* europium(II) thiocyanate in C2/c: DFT-r2SCAN elastic constant (C11) 45.5 GPa, elastic constant (C12) 26.4 GPa, elastic constant (C13) 15.3 GPa, elastic constant (C22) 54.8 GPa, elastic constant (C23) 21.6 GPa, elastic constant (C33) 54.2 GPa
* Sc₃PtIn₃Ge₂ in P6̄2m: DFT-r2SCAN interband ε2 (3 eV) 20, interband ε2 (5 eV) 9.2
* Mg₂Ga₁₃ in R3̄m: DFT-r2SCAN states at the Fermi level per eV per atom of its element (Ga 4s) 0.10, states at the Fermi level per eV per atom of its element (Ga 4p) 0.33
* SrGeTeO6 in P-31c: DFT-r2SCAN quadrupole coupling size (O) 6.24 MHz, highest NQR line (O) 1.69 MHz
* Cu2ScTe3 in C2/m: r2SCAN+rVV10 electrons per atom (filled shells, Te 5p) 4.6, band centre from the Fermi level (filled shells, Te 5p) -2.67 eV
* KInTe₂ in I4/mcm: DFT-HSE06 computed band gap 1.72 eV
* URu₂Rh in P4/mmm, Ru-99 Mossbauer data: DFT-r2SCAN isomer shift against Ru metal (Ru) -0.03 mm/s, quadrupole coupling (Ru) -0.66 mm/s, field gradient Vzz (Ru) -8.51 ×10²¹ V/m², field gradient's asymmetry (Ru) 0.10
* C₆H₁₈Cl₄CoN₂ in P1̄: r2SCAN+rVV10 electrons per atom (filled shells, C 2p) 3.0, band centre from the valence band top (filled shells, C 2p) -5.26 eV, electrons per atom (filled shells, Cl 3p) 5.6, band centre from the valence band top (filled shells, Cl 3p) -2.67 eV
* Rb2ScPuTe4 in P2/m: r2SCAN+rVV10 sizes of spin moments (with spin-orbit coupling, Pu) 4.78 μB
* CaFeV(P₂O₇)₂ in P1: r2SCAN+U volume 12.7 Å³ per atom
* Nd3AgSiS7 in P63: DFT-r2SCAN mean Bader basin volume (Ag) 17.5 Å³, mean Bader basin volume (Nd) 18.9 Å³, mean Bader basin volume (Si) 5.4 Å³, mean Bader basin volume (S) 26.6 Å³
* La₂YAl in P4/mmm: DFT-r2SCAN nearest neighbours (La–La) 3.42 Å, nearest neighbours (Y–Al) 3.42 Å